PBE+D4 gives Ga₂AsSb in P3m1 (in the In₂AsSb lattice) (remark: doubtful) a DOS near EF (about ±0.2 eV) of 0.070 states/eV per atom. DFT-PBE predicts that PtRuNi₂Si₄ in Pm has a DOS near EF (about ±0.2 eV) of 0.243 states/eV per atom. r2SCAN+rVV10 gives GeSb₂SeTe₃ in R3m (remark: doubtful) a DOS near EF (about ±0.2 eV) of 0.201 states/eV per atom. DFT-PBE gives AgAl₃ in P6₃/mmc a DOS near EF (about ±0.2 eV) of 0.451 states/eV per atom. r2SCAN+rVV10 gives RuCoBr6 in P-31m (remark: doubtful) a DOS near EF (about ±0.2 eV) of 0.751 states/eV per atom and an electron spin polarization in an energy window around EF of -33.41 %. DFT-PBE gives La2MoN2O2 in P-6m2 (at 5 GPa) a DOS near EF (about ±0.2 eV) of 0.237 states/eV per atom and a maximum site-projected spin moment of 0.556 Bohr magnetons. DFT-PBE predicts that Sb2V2P3Cl3 in Pmm2 (at 2 GPa) has a DOS near EF (about ±0.2 eV) of 0.682 states/eV per atom, an electron spin polarization in an energy window around EF of 33.28 % and a maximum site-projected spin moment of 1.535 Bohr magnetons. DFT (LDA) predicts that WMoCo₆ in P6̄m2 has a DOS near EF (about ±0.2 eV) of 0.927 states/eV per atom, an electron spin polarization in an energy window around EF of -1.63 % and a maximum site-projected spin moment of 0.248 Bohr magnetons. DFT (LDA) gives NbReS₂Se₂ in P6̄m2 a DOS near EF (about ±0.2 eV) of 0.740 states/eV per atom. TPSS gives WAg in Cmmm a DOS near EF (about ±0.2 eV) of 0.696 states/eV per atom and a mean Fermi speed of 5.602 10⁵ m/s. WC gives Sn₂GeC in P3m1 a DOS near EF (about ±0.2 eV) of 0.268 states/eV per atom and a mean Fermi speed of 4.471 10⁵ m/s. WC predicts that Zr₂CN in R3̄m has a DOS near EF (about ±0.2 eV) of 0.257 states/eV per atom and a mean Fermi speed of 8.037 10⁵ m/s.